Q: What does r2SCAN+U give for AuCrF6 (#148)?
A: The elastic constant (C11) is 76.3 GPa, the elastic constant (C12) is 15.0 GPa, the elastic constant (C13) is 41.9 GPa, the elastic constant (C33) is 90.3 GPa, the elastic constant (C44) is 50.8 GPa and the elastic constant (C14) is -23.7 GPa.

Q: What does r2SCAN meta-GGA give for Sr2Fe3O3S2 (#55)?
A: The elastic constant (C44) is 57.6 GPa, the elastic constant (C55) is 67.0 GPa and the elastic constant (C66) is 42.0 GPa.